First-principles data

Calculations on Li2MgH4 in Pbam, No. 55 with r2SCAN+rVV10 yield a density of 1.07 g/cm3, an E_hull (compound itself excluded from the hull) of 21 meV atom⁻¹ and an E_coh per atom of 2.43 eV/atom.
With DFT (r2SCAN), we obtain for YSnSi in Cmcm, No. 63 a density of 5.60 g/cm3, an E_hull (compound itself excluded from the hull) of 41 meV atom⁻¹, an E_coh per atom of 4.62 eV/atom and a DOS at the Fermi level of 0.40 per eV per atom.
Calculations on Ta2Pt3S8 in Pbam with DFT (r2SCAN) yield a density of 7.43 g/cm3, an E_hull (compound itself excluded from the hull) of -22 meV atom⁻¹ and an E_coh per atom of 5.23 eV/atom.
With r2SCAN+U, we obtain for WO3 in C2, No. 5 a density of 6.90 g/cm3. In the lab, WO3 (P21/c) shows a density of 7.29 g/cm³ (298 K).